DFT results

| compound | system | functional | remark | infrared intensity (per cell, field normal to the surface) [km/mol] |
|---|---|---|---|---|
| β-Si3N4(0001) with 6.0 NH2 and 6.0 NH per nm² | band of the rock of NH2 bonded to Si (one mode per cell) at the reacting site after the step N-H* + N-HfCl3* → (N)2HfCl2* + HCl (earlier: HfCl4 binds at N-H and loses Cl as HCl), 1.5 nm² cell | rev-vdW-DF2 | not checked against measurements; the product may have lower forms | 0.1 |
| hydroxylated (0001) surface of α-Al₂O₃ at a bridging OH coverage of 15.3 nm⁻² | band of the rock of CH2 bonded to C and Ru (mixed with the twist of CH2 bonded to C and Ru; rock of CH3 bonded to C; the highest in wavenumber of 3 such; one mode per cell) at the reacting site after the step Ru(dmbd)(CO)3 → Ru(dmbd)(CO)2* + CO (dmbd = 2,3-dimethylbutadiene), slab model with a cell area of 1.4 nm² | r2SCAN+rVV10 | not checked against measurements; the product may have lower forms | 0.0 |